Relaxed structures from a DFT study of a free-standing (11-20) film of 6 cation layers cut from α (corundum, R-3c) Al2O3; indexed on a 4.8 × 4.8 × 13.0 Å cell, with 1 × (O replaced by 2 Cl) on each face per 36 Å² cell

They can include metastable forms, forms that only their symmetry keeps from distorting, and reference structures, such as a clean host or a free molecule. Many lattices were held, and may come from another functional. Learned potentials proposed many of the starting structures, and made any amorphous part.

A film (24 Al, 4 Cl and 34 O atoms), relaxed in r2SCAN+rVV10:
62
Lattice="5.1177 0 0 0.7097 6.946 0 0 0 30.2" pbc="T T F"
Cl 2.305 2.17 7.009
Cl 2.825 5.742 7.488
O 0.218 0.8 8.491
Al 3.787 1.615 8.533
O 4.602 3.214 8.518
Al 1.048 2.492 9.169
Al 3.675 4.529 9.206
Al 1.29 6.151 9.235
O 1.733 4.233 9.594
O 4.736 5.92 9.759
O 2.662 1.74 9.921
O 0.261 1.943 10.735
O 2.295 6.328 10.772
O 3.738 4.111 10.968
Al 1.619 1.069 11.524
Al 1.989 4.48 11.537
Al 4.213 5.883 11.518
Al 3.887 2.412 11.556
O 3.431 0.658 12.189
O 2.098 2.783 12.289
O 0.539 5.179 12.428
O 3.09 5.248 13
O 0.855 0.663 13.182
O 4.619 2.78 13.228
Al 4.186 1.016 13.901
Al 1.294 2.428 13.922
Al 4.529 4.49 13.911
Al 1.651 5.916 13.917
O 1.211 4.142 14.635
O 4.977 6.261 14.619
O 2.743 1.707 14.82
O 0.184 1.707 15.38
O 3.77 4.143 15.564
O 2.418 6.261 15.58
Al 1.627 1.016 16.299
Al 3.853 2.429 16.278
Al 1.97 4.491 16.289
Al 4.209 5.917 16.283
O 3.414 0.663 17.017
O 2.06 2.781 16.971
O 5.648 5.249 17.2
O 3.097 5.18 17.772
O 4.657 2.784 17.91
O 0.872 0.659 18.01
Al 1.327 2.414 18.643
Al 4.177 1.071 18.677
Al 4.547 4.481 18.663
Al 1.654 5.885 18.682
O 1.179 4.112 19.232
O 4.853 6.329 19.428
O 2.819 1.945 19.465
O 5.22 1.741 20.278
O 2.177 5.921 20.441
O 4.292 4.235 20.606
Al 3.606 2.494 21.031
Al 1.115 4.531 20.994
Al 3.848 6.153 20.965
O 2.776 0.802 21.708
Al 1.228 1.617 21.667
O 2.042 3.216 21.682
Cl 5.383 5.744 22.712
Cl 4.863 2.172 23.191

A film (24 Al, 4 Cl and 34 O atoms), relaxed in r2SCAN+rVV10:
62
Lattice="5.1177 0 0 0.7097 6.946 0 0 0 30.4" pbc="T T F"
Cl 3.174 1.296 6.984
Cl 3.365 4.67 7.461
O 0.878 0.251 8.492
Al 1.692 1.85 8.508
O 5.261 2.666 8.464
Al 4.432 0.973 9.143
Al 4.9 4.26 9.209
Al 2.514 5.882 9.179
O 4.456 6.177 9.567
O 1.453 4.49 9.732
O 2.818 1.725 9.896
O 5.221 1.523 10.708
O 3.895 4.083 10.746
O 2.451 6.299 10.941
Al 1.595 1.053 11.529
Al 3.863 2.395 11.498
Al 1.977 4.526 11.491
Al 4.2 5.93 11.509
O 2.05 2.806 12.165
O 3.383 0.681 12.261
O 5.65 5.232 12.4
O 3.1 5.163 12.972
O 0.862 0.683 13.2
O 4.625 2.801 13.157
Al 4.186 1.032 13.894
Al 1.293 2.448 13.875
Al 4.538 4.495 13.892
Al 1.659 5.919 13.88
O 1.214 4.151 14.592
O 4.979 6.268 14.611
O 2.737 1.747 14.794
O 5.292 1.748 15.351
O 3.777 4.147 15.548
O 2.422 6.266 15.538
Al 1.622 1.026 16.246
Al 3.847 2.442 16.268
Al 1.984 4.511 16.251
Al 4.224 5.92 16.275
O 3.405 0.681 16.977
O 2.054 2.812 16.953
O 0.546 5.204 17.184
O 3.106 5.21 17.743
O 0.805 0.692 17.892
O 4.606 2.808 17.954
Al 1.28 2.437 18.565
Al 1.655 5.946 18.629
Al 4.146 1.072 18.673
Al 4.542 4.5 18.688
O 1.215 4.114 19.336
O 5.013 6.29 19.331
O 2.642 1.666 19.414
O 5.23 1.696 20.263
O 2.402 6.226 20.302
O 3.893 4.269 20.465
Al 1.736 1.144 20.921
Al 2.088 4.338 20.884
Al 4.252 6.008 20.922
Al 3.989 2.184 21.594
O 2.277 2.775 21.651
O 3.217 0.537 21.762
Cl 0.764 5.364 22.44
Cl 5.047 2.302 23.416

A film (24 Al, 4 Cl and 34 O atoms), relaxed in r2SCAN+rVV10:
62
Lattice="5.1177 0 0 0.7097 6.946 0 0 0 30.2" pbc="T T F"
Cl 2.534 1.854 7.02
Cl 3.017 5.344 7.729
O 0.457 0.662 8.444
O 4.775 2.978 8.393
Al 3.96 1.39 8.632
Al 1.188 2.32 9.104
Al 4.512 4.442 9.277
Al 1.501 6.108 9.297
O 1.263 4.214 9.773
O 4.86 6.143 9.818
O 2.74 1.74 9.95
O 0.253 1.832 10.683
O 3.717 4.111 10.834
O 2.394 6.314 10.83
Al 3.89 2.399 11.508
Al 1.963 4.473 11.506
Al 4.187 5.928 11.517
Al 1.621 1.069 11.557
O 3.422 0.68 12.225
O 2.091 2.792 12.263
O 5.64 5.197 12.421
O 3.085 5.218 12.976
O 0.857 0.67 13.19
O 4.625 2.794 13.186
Al 4.187 1.032 13.898
Al 1.295 2.446 13.911
Al 4.526 4.498 13.892
Al 1.645 5.913 13.899
O 1.206 4.153 14.624
O 4.97 6.273 14.612
O 2.741 1.728 14.811
O 0.178 1.727 15.366
O 3.766 4.153 15.551
O 2.413 6.272 15.564
Al 1.623 1.028 16.285
Al 3.847 2.444 16.269
Al 1.966 4.504 16.279
Al 4.205 5.928 16.269
O 3.409 0.675 17.005
O 2.054 2.794 16.962
O 5.643 5.26 17.189
O 3.093 5.191 17.76
O 4.651 2.796 17.901
O 0.866 0.671 17.997
Al 1.322 2.424 18.632
Al 4.171 1.081 18.665
Al 4.543 4.493 18.652
Al 1.65 5.896 18.67
O 1.175 4.123 19.221
O 4.848 6.34 19.416
O 2.813 1.954 19.454
O 5.215 1.751 20.267
O 2.172 5.933 20.429
O 4.287 4.246 20.595
Al 3.601 2.505 21.019
Al 1.111 4.542 20.982
Al 3.843 6.164 20.954
O 2.772 0.812 21.699
Al 1.223 1.627 21.656
O 2.038 3.226 21.67
Cl 5.379 5.754 22.7
Cl 4.859 2.182 23.18
